Within DFT-r2SCAN, an O atom (bonded to 1 In, 1 Ga and 2 Zn; 3.22 Å from the defect) at an O vacancy holding one H (charge +1; as H on metal; the missing O was bonded to 1 In, 1 Ga and 1 Zn; nearest metals Ga at 1.7 Å, Zn at 2.1 Å, In at 2.3 Å, Zn at 2.8 Å and Zn at 3.0 Å) in InGaZnO4 with an amorphous structure (remark: not checked against measurements; a learned potential made the glass; without the cell's charged background, about 0.2 eV higher per unit of positive charge; with the core hole its sign may differ) is found to have an O 1s binding energy shift in the initial-state approximation, relative to the O mean in the pristine film of 0.54 eV and a defect-induced initial-state shift in the O 1s binding energy of the same atom of -0.04 eV.